{"compound": "pyroxene-type BiGaO3", "method": "G0W0@r2SCAN", "electrons' onset of fast impact ionisation by G0W0 [eV]": 8.61, "calculated band gap by G0W0, as the ionisation rates use it [eV]": 3.51, "holes' onset of fast impact ionisation by G0W0 [eV]": 6.9, "lifetime of electrons 15 eV above the conduction bottom by G0W0 [fs]": 1.31}